First-principles data

AgRhS₂ in R3̄m, #166 / r²SCAN / electron effective mass in the lightest direction: 0.28 m_0 / electron effective mass in the heaviest direction: 0.34 m_0 / electron effective mass for density of states calculations: 1.07 m_0 / energy of the next band above the CBM at the same k-point, relative to the CBM: 2.13 eV / smallest splitting between the lowest and next conduction bands near the conduction band minimum: 1.91 eV / smallest principal effective mass of holes: 0.90 m_0
BaLaInTe3 in C2/m / a calculation of effective masses (r2SCAN on HSE06's structure, without spin-orbit coupling) / electron effective mass in the lightest direction: 0.34 m_0 / electron effective mass in the heaviest direction: 2.64 m_0 / electron effective mass for density of states calculations: 0.84 m_0 / energy of the next band above the CBM at the same k-point, relative to the CBM: 0.72 eV / smallest splitting between the lowest and next conduction bands near the conduction band minimum: 0.46 eV / avg. mh*: 0.45 m_0